Crystal, Space group, System, Method, Result
AsClTi, P3m1, -1% biaxial strain in the (0001) plane, PET-OMAD-S+D3(BJ) (machine-learned potential), "energy relative to the unstrained cell 0.366 meV/atom; mean in-plane stress, positive in tension -0.264 GPa"
CuInTe2, I-42d, +1.5% biaxial strain in the (100) plane, DFT-PBEsol, "energy relative to the unstrained cell 2.179 meV/atom; mean in-plane stress, positive in tension 0.811 GPa"
C₂SiZr, R3m, +2.25% uniaxial strain along [0001], WC, "energy relative to the unstrained cell 6.116 meV/atom; uniaxial stress, positive in tension 6.838 GPa"
Cl₃In₄N₃, Cm, -0.5% biaxial strain in the (001) plane, DFT-PBEsol, "energy relative to the unstrained cell 0.289 meV/atom; mean in-plane stress, positive in tension -0.398 GPa"